DFT-LDA run on YS2 (yttrium disulfide) in P21/c, monoclinic, (001) surface, 11.6 Å thick (remark: doubtful: it includes the strain energy of another functional's geometry) finished: surface energy = 1.10 J m-2
r²SCAN+rVV10 run on ZnAg2Sr in R3m, rhombohedral finished: ΔH_f = -0.17 eV/atom
r2SCAN meta-GGA run on NpRu2Si2 in I4/mmm, (100) surface, 4.1 Å film finished: mean density of states in a window of roughly ±0.2 eV centred on E_F = 0.926 states/eV per atom, spin polarization near the Fermi level = 32.18 %, maximum spin magnetic moment on a single atom = 3.747 Bohr magnetons
r2SCAN meta-GGA run on Pt2Nb3Ti2Ta in C2, monoclinic finished: optical reflectance for 589 nm light = 67.17 %, index of refraction at 589 nm = 3.708, imaginary refractive index (589 nm) = 4.798, index of refraction at 193 nm = 1.570, imaginary refractive index (193 nm) = 2.583
DFT (PBEsol) run on Mn2CsFrBr6 in P-6m2, hexagonal (remark: not the ground state; doubtful) finished: reciprocal of the direction-averaged inverse hole effective mass = 1.110 m0
r²SCAN+rVV10 run on Pb4NaCs3 in P21/m, monoclinic finished: calculated maximum gap around the Fermi energy = 0.711 eV, calculated highest occupied to lowest unoccupied eigenvalue gap = 0.711 eV
r2SCAN meta-GGA run on AlInMg in P4/nmm, tetragonal, (100) surface, 10.8 Å thick finished: surface energy = 0.63 J m-2
r²SCAN+D3(BJ) run on Ga2NP in Cm, monoclinic, neutral P_Ga center (site 3 of 4), relative to the pure elements, supercell of 32 atoms (remark: doubtful: it includes the strain energy of another functional's geometry) finished: E_form = 2.14 eV